Crystal & Symmetry & Case & Method & Remark & Result \\
\hline
In4AlN5 & I4/mmm & - & PBEsol & - & density 7.797 g/cm³; mean distance to the nearest neighbour 2.184 Å; lattice constant a 3.230 Å; lattice constant c 22.71 Å; mean distance from the In site to its 6 nearest neighbours 2.297 Å \\
MnCrAsCl & P3m1 & at p = 4 GPa & PBEsol & - & magnetic moment 1.72 μB/atom \\
Mn3NiSb3As5 & Pm & - & r2SCAN & not the ground state & magnetic moment 0.50 μB/atom \\
CdBeSSe & P3m1 & - & vdW-DF-cx & - & formation energy -0.63 eV/atom \\
CoNi & Pm-3m & - & PBEsol & - & formation energy 0.17 eV/atom \\
AlNbO2Se2 & Cmmm & - & PET-OMat-S (machine-learned potential) & without LO-TO splitting & highest zone-center phonon 581 cm-1 \\
ordered MoS$_{0.25}$Se$_{1.75}$ & P3m1 & biaxially strained by -1.2% in the (0001) plane & HSE06@PBE & - & calculated band gap 1.07 eV \\
WMo$_{2}$S$_{6}$ & Cm & biaxially strained by +3% in the (001) plane & PBE+D3(BJ) & doubtful & electron effective mass 0.54 m_e \\
ZnSiN$_{2}$ & R3m & at p = 5 GPa & GW (G₀W₀@PBE) & - & calculated smallest direct gap 2.209 eV \\
Hg$_{2}$SbBr & R3m & - & PBE+D3(BJ) & - & density 7.036 g/cm³; mean distance to the nearest neighbour 2.805 Å; lattice constant a 4.762 Å; lattice constant c 21.73 Å; mean distance from the Sb site to its 4 nearest neighbours 2.744 Å \\
TaMoS$_{3}$Se & P3m1 & - & PBE+D3(BJ) & - & lattice constant a 3.257 Å; lattice constant c 12.19 Å; density 6.703 g/cm³; mean distance to the nearest neighbour 2.455 Å; shortest distance from Mo to its first shell of neighbours 2.423 Å; longest distance from Mo to its first shell of neighbours 2.424 Å \\
WRu$_{3}$ & Pm-3m & fixed NbRu$_{3}$ cell & PET-OMat-S (machine-learned potential) & - & longitudinal speed of sound in a polycrystal 5.732 km/s; transverse speed of sound in a polycrystal 3.237 km/s; elastic Debye temperature 436.2 K \\
FeGa$_{2}$Se$_{4}$ & I-42m & - & PET-OMat-S (machine-learned potential) & - & bulk modulus 37 GPa \\
AuAlPI & R3m & on the lattice of AuAlPBr & PBE+D3(BJ) & - & density of states within about 0.2 eV of the Fermi level 0.386 states/eV per atom; mean Fermi velocity 4.857 10⁵ m/s \\
Cd$_{4}$Hg$_{2}$SeS$_{5}$ & P3m1 & +4.5% biaxial strain parallel to (11-20), zero out-of-plane strain & HSEsol & doubtful: it includes the strain energy of another functional's geometry & energy relative to the unstrained cell 46.73 meV/atom \\
TlAl$_{2}$CAs & P4mm & - & rSCAN & doubtful: it includes the strain energy of another functional's geometry & formation energy 0.04 eV/atom \\